Calculated properties

Zn5SeS4 (I-4m2), (001) surface, ending in half a plane of Zn over S, Zn and Se, from the bulk band edges by HSE06 hybrid DFT -> CBM depth below vacuum 3.06 eV
CdI2-type HfS$_2$, H$_\text{i}$ center by HSE06 hybrid DFT -> charge-state transition level (+1/−1) referenced to the VBM 1.67 eV, charge-state transition level (+1/−1) under the CBM 0.21 eV